First-principles data

Calculations on BCl₃/WC(0001) (W-terminated, clean) (coverage 1.14 per nm², intact) with vdW-DF2 (remark: at best metastable, as a reacted form is lower in r2SCAN+rVV10) yield a minimum Cl-W distance between adsorbate Cl and surface W of 2.67 Å.